Calculated properties

Task: estimate the HSE12s result for the (0001) face of rhombohedral Ag2 Cl6 Zr1 (R-3) (slab thickness = 17.5 Å).
Answer: calculated direct band gap 4.193 eV

Q: What does rMS-RPBEl give for niobium at the tungsten position in monoclinic Lu1 O4 W1 (P2/c) (substituted fraction x = 1/4)?
A: The density of states within about 0.4 eV of the Fermi energy is 0.401 states/eV per atom.

Q: What does optPBE-vdW give for rhombohedral Cu1 Ge1 Mn2 O6 (R3)?
A: The density of states within about 0.4 eV of the Fermi energy is 0.490 states/eV per atom, the spin polarisation in the vicinity of the Fermi level is 68.83 % and the largest atomic spin magnetic moment is 3.822 Bohr magnetons.

Task: estimate the SevenNet-l3i5 (machine-learned potential) result for monoclinic S1 Te3 Ti2 (Pm) (remark: doubtful: it includes the strain energy of another functional's geometry).
Answer: ΔH_f -0.9 eV per atom

Task: estimate the DFT (PBEsol) result for the (110) face of tetragonal Ga2 Y3 Zn1 (P4/mmm) (slab thickness = 5.0 Å).
Answer: work function 3.3 eV

Task: estimate the r2SCAN meta-GGA result for Y2Sc2GeBiTe2 (P2/m).
Answer: ρ 6.112 g/cc, nearest-neighbor distance averaged over all atoms 2.915 Å, lattice constant a 7.366 Å, lattice constant b 4.245 Å, c-axis lattice parameter 7.371 Å and interaxial angle β in the conventional cell 108.5 degrees

Task: estimate the DFT (PBEsol) result for cubic Co16 Nb7 W1 (P-43m).
Answer: volume per atom 12 Å³ per atom

Task: estimate the DFT (PBEsol) result for chlorine at the phosphorus position in tetragonal P1 Pd5 Zn1 (P4/mmm) (substituted fraction x = 1/4).
Answer: density of states within about 0.4 eV of the Fermi energy 0.406 states/eV per atom

Q: What does HSE06 hybrid DFT give for the neutral zinc vacancy in orthorhombic Cu1 Pd6 Zn2 (Fmmm) (supercell of 27 atoms)?
A: The density of states within about 0.4 eV of the Fermi energy is 0.412 states/eV per atom.

Q: What does r2SCAN meta-GGA give for the neutral titanium vacancy (site 1 of 2) in rhombohedral Hf3 N8 Ta1 Ti4 (R-3m) (supercell of 32 atoms)?
A: The density of states within about 0.4 eV of the Fermi energy is 0.319 states/eV per atom.

Task: estimate the r2SCAN+rVV10 result for selenium at the chlorine position in tetragonal Cl1 Ga4 La3 (I4/mcm) (substituted fraction x = 1/4).
Answer: density of states within about 0.4 eV of the Fermi energy 0.329 states/eV per atom

Task: estimate the MS1 result for the neutral yttrium vacancy (site 2 of 3) in rhombohedral As8 Sc3 Y5 (R-3m) (32-atom supercell, elemental reference states) (remark: doubtful: it includes the strain energy of another functional's geometry).
Answer: energy of formation 6.5 eV

Task: estimate the HSE06 hybrid DFT result for a neutral Se-on-Te antisite (site 1 of 3) in Pb6SSe2Te3 (P3m1) (36-atom cell) (remark: doubtful: the cells may differ in a second way, such as a distortion that only some of them made, so their differences needn't come from the stated change).
Answer: calculated largest E_g near the Fermi energy 0.970 eV and calculated energy gap between occupied and unoccupied states 0.970 eV

Task: estimate the HSE06 hybrid DFT result for orthorhombic Mg1 O5 Sn2 (Cmc21).
Answer: lattice constant a 3.921 Å, lattice constant b 10.27 Å and c-axis lattice parameter 10.28 Å

Task: estimate the MACE-MPA-0 (machine-learned potential) result for tetragonal Co6 Mg1 Sc1 Ti4 (I4/mmm).
Answer: ΔH_f -0.4 eV per atom

Task: estimate the HSE06 hybrid DFT result for monoclinic O3 Se8 Te1 (C2).
Answer: R at 589 nm 38.48 %, refractive index n (λ = 589 nm) 4.157, absorption index k at 589 nm 0.657, refractive index n (λ = 193 nm) 1.324 and absorption index k at 193 nm 1.513

Task: estimate the DFT (PBEsol) result for the (11-20) face of rhombohedral Ge4 S3 Sn1 Te2 (R3m) (slab thickness = 4.0 Å).
Answer: nearest-neighbor distance averaged over all atoms 2.514 Å, height difference between the highest and lowest nuclei in the film 2.285 Å and min. internuclear distance 2.408 Å

Q: What does DFT (PBEsol) give for trigonal Co1 Ni2 Si4 Ti2 (P3m1)?
A: The ΔH_f is -0.7 eV per atom.

Q: What does r2SCAN meta-GGA give for selenium at the arsenic position (next to 4 In) in rhombohedral Al1 As1 In3 P3 (R3m) (substituted fraction x = 1/6)?
A: The substitution energy is 0.5 eV.

Q: What does SevenNet-0 (machine-learned potential) give for monoclinic Ir2 Se6 V1 (C2/m)?
A: The bulk modulus K is 82 GPa.

Task: estimate the r2SCAN+D3(BJ)-ATM result for the (11-20) surface of K4BeP2 (R-3m) (13.8 Å film).
Answer: surface formation energy 0.4 J/m2

Task: estimate the PET-OMat-S (machine-learned potential) result for hexagonal Al3 Co1 La3 Si2 (P-62m).
Answer: single-crystal elastic constant C44 72.70 GPa, ν_H 0.243, polycrystalline longitudinal elastic wave velocity v_l 5.107 km/s, polycrystalline shear wave velocity 2.975 km/s and Debye temperature (elastic) 353.7 K

Q: What does r2SCAN meta-GGA give for the (110) face of tetragonal Nb8 Ni1 (I4/mmm) (slab thickness = 20.3 Å)?
A: The density of states within about 0.2 eV of the Fermi energy is 1.060 states/eV per atom.

Q: What does mBEEF give for neutral interstitial yttrium in tetragonal Al3 Au1 Y4 (P4/mmm) (supercell of 32 atoms) (remark: doubtful)?
A: The density of states within about 0.4 eV of the Fermi energy is 0.600 states/eV per atom.